Calculated properties

With HSE06, we obtain for a B dopant on a Ge site in alpha-quartz GeO2 a B off-site displacement, q = 0 of 0.60 Å.